Calculated properties

| Compound | Space group | System | Method | Remark | Result |
|---|---|---|---|---|---|
| Ga3AlP4 | P-43m | Au on Ga's site, an ordered alloy | DD-RSH-CAM | - | luminescence band width at 300 K for capture of a hole by the defect with charge -2 0.24 eV |
| Si-N bond breaking in silicon nitride (modeled by the cluster Si(NHSiH3)2(NH2)-NHSiH3) by an aqueous F⁻/NH4⁺ etchant | - | 3 more waters included explicitly, 1 mol dm⁻³ etchant with its components already associated, proceeds associatively | PBE0-D3(BJ)/SMD//B3LYP-D4 | this method missed its lab check; the change with temperature is unreliable; probably overstates the barrier, as another protonated group would leave first; ωB97M-V's Si-N barriers are far below those from measured etch rates | log10 of the reaction rate per bond in 1/s from the Eyring equation at 80 °C with the preassociated etchant complex at 1 M 3.7 |
| In0.5Ga0.5P(001)(2×2)-H | - | band of the Zn-C stretch of CH3 bonded to Zn (one mode per cell) at the reacting site after the step Zn(CH3)2(g) + H* → ZnCH3* + CH4(g) (at a surface P atom; with one H on each dimer), simulation cell of 1.3 nm² | rev-vdW-DF2 | not checked against measurements; the product may have lower forms | per-cell infrared absorption intensity for light polarized normal to the surface 14 km/mol |
| monoclinic HfO2 | - | N_O–Nb_Hf complex, charge 0, on the O site with 4 Hf at 2.14 to 2.25 Å, atom: Hf with 6 O at 2.04 to 2.25 Å and 1 N at 2.19 Å, 2.2 Å from the defect | DFT-r2SCAN | - | QTAIM atomic charge of Hf in the ground state 2.61 e; defect-induced change in the Bader charge on hafnium -0.04 e |
| non-crystalline In-Zn oxide of metal composition In:Zn = 1:2 | - | O atom (neighbours Zn at 1.90 Å (which has 4 O), Zn at 1.91 Å (4 O), Zn at 1.92 Å (4 O); 2.16 Å from the defect) at an O vacancy (charge 0; the missing O was bonded to 2 In and 2 Zn; nearest metals Zn at 2.1 Å, Zn at 2.2 Å, In at 2.3 Å, In at 2.6 Å and Zn at 3.3 Å), 1 eV smearing, energy calibration from the experimental ZnO peak position | r2SCAN with a full core hole | not checked against measurements; a learned potential made the glass | oxygen K-edge photoabsorption cross section at peak 1 of 3 0.78 Mb; O K-edge absorption cross section at the 2nd of 3 peaks 0.74 Mb; O K-edge XANES peak cross-section (peak 3 of 3) 0.62 Mb |
| Ru | P63/mmc | free-standing 0.68 nm thick (11-20) film, 5 atomic layers, with 5 O atoms/nm² adsorbed in an ordered layer on the top face, 300 K, current along [0001], by projection on atomic spheres | DFT-r2SCAN | magnetic here, unlike the bulk, perhaps spuriously; functionals differ widely on its moments | ballistic conductance fraction on the O adatoms 1.2 %; ballistic conductance projected onto layer 1 from the top, normalized to the total 17.7 %; ballistic conductance projected onto layer 2 from the top, normalized to the total 18.5 %; ballistic conductance projected onto layer 3 from the top, normalized to the total 19.6 %; ballistic conductance projected onto layer 4 from the top, normalized to the total 20.2 %; ballistic conductance projected onto layer 5 from the top, normalized to the total 22.8 % |
| Ge | Fd-3m, cubic | ordered alloy formed by replacing 1 out of every 16 Ge atoms with Ti, cell formula Ge15Ti, SG F-43m, charge 0, shear plane (111), shear direction [11-2], other σij = 0 | DFT-r2SCAN | on a coarse k-mesh that may miss the band edges | band gap at the r2SCAN peak stress (highest occupied to lowest unoccupied level, zero if the solute adds carriers) 0.00 eV |
| wurtzite-structure AlN containing 25 at.% zinc and 8.33 at.% molybdenum relative to total cations | - | 0 GPa, one Al32Zn12Mo4N48 quasirandom supercell, spatially uniform +P to −P switching through P6_3/mmc | DFT-PBEsol | not checked against measurements; an electronic state is unsure; a structure has almost no gap, so the k-mesh may be too coarse; a structure wasn't relaxed in its final electronic state | energy barrier for polarization reversal 168.9 meV per formula unit; reaction energy of polarization switching, E_final − E_initial, without dopant rearrangement 19.0 meV per formula unit |
| zinc-blende GaP | F-43m, cubic | Os_Ga, charge +1, atom: P with 1 Os at 2.27 Å and 3 Ga at 2.41 Å, 2.3 Å from the defect | PBEsol ΔSCF on r2SCAN geometries | such values missed their lab check, which had only other elements; one k-point can split like atoms by about 0.3 eV | P 2p core-level shift (CLS) referenced to the ideal bulk crystal 0.55 eV |
| HfZrO4 | Pc | La on Zr's site next to W on Hf's site, polar orthorhombic phase, Hf and Zr in alternate (001) planes, charge -1, spin 1, about C1 symmetry, nucleus: W with 7 O at 1.93 to 2.26 Å, part of the defect and with the most spin | r2SCAN on HSE06 geometries | transition-metal guests' couplings missed their lab check; the orbital term is left out, and may be large; the isotropic part lacks core polarization; in a test radical the isotropic part was over 25% off the all-electron value | anisotropic ¹⁸³W hyperfine coupling constant b (A∥ = a + 2b) 8.25 MHz |
| OsAl | Pm-3m, cubic | freestanding 0.45 nm (100) film, 3-layer slab, Al-terminated on both sides | RPBE on rescaled r2SCAN geometries | the relaxation wasn't fully converged | largest local magnetic moment on any atom 0.16 μB; minimum local magnetic moment (negative if antiparallel to the largest) 0.03 μB; net total of the atom-resolved magnetic moments (3-atom cell) 0.22 μB |
| a shorted capacitor of wurtzite AlN (0001) between V(111) electrodes | - | 8 cation planes thick, bcc V strained to fit the film, abrupt single-domain model | RPBE on r2SCAN+rVV10 geometries | not checked against measurements; an electrode reconstructed | out-of-plane electric field Ez inside the film (negative if antiparallel to P) -1.5 MV/cm |
| galena (PbS) | - | Mn_i | r2SCAN+rVV10 with HSE06 band edges | a lower state may be missing; a further charge may be stable; this method missed its lab check | most positive stable charge state 2 e; lowest value of q among the stable charge states 1 e |
| o-phase Hf0.5Zr0.5O2 MIM stack with TiN(111) as both electrodes | - | Hf atom (bonded to 1 H at 2.00 Å and 6 O at 2.06 to 2.48 Å; bonded to the added H; 2.7 Å into the orthorhombic Hf0.5Zr0.5O2 from the electrode's outer plane that the polarization points away from) at interstitial H (1.8 Å into the orthorhombic Hf0.5Zr0.5O2 from the electrode's outer plane that the polarization points away from) in a stack | r2SCAN ΔSCF | atoms' shifts narrowly missed their lab check; one small model of the interface; the stack's own moments are left out; without the defect, a final state screened by an electron from the metal, up to 1 eV under the poorly screened one; a final state screened by an electron from the metal, up to 1 eV under the poorly screened one; the frozen core made Hf's shifts 21% too large in test molecules | change in the same atom's Hf 4f binding energy on introducing the defect 0.06 eV |
| non-crystalline In-Ga oxide of metal composition In:Ga = 1:1 | - | Ga atom (bonded to 4 O; 3.40 Å from the defect) at interstitial H (charge -1; as H on metal; nearest metals In at 1.8 Å, In at 2.2 Å, In at 2.5 Å, Ga at 3.0 Å and Ga at 3.2 Å) | DFT-r2SCAN | such values missed their lab check; a learned potential made the glass; usually not the lowest form at this charge | ⁷¹Ga QCC (C_Q) 14.5 MHz; η (EFG) 0.57 |
| the aqueous equilibrium [Hf(H3SiO4)2(OH)2(H2O)2] ⇌ [Hf(H3SiO4)2(OH)3(H2O)]⁻ + H⁺ | - | ligand, in any protonation state: silicate | PBE0-D3(BJ)/SMD//B3LYP-D4 with no outer waters and a literature proton hydration energy | the same calculation in ωB97M-V/SMD missed its lab check; the method's mean absolute error on like measurements is 4.1 log units | ionisation constant pKa at 25 °C 7.9 |